Computed values

r2SCAN+rVV10//rev-vdW-DF2 run on CH3CO on Ru(0001) (remark: the same calculation in rev-vdW-DF2 missed its lab check) finished: formation energy relative to CH4(g), H2O(g) and H2(g) = 1.53 eV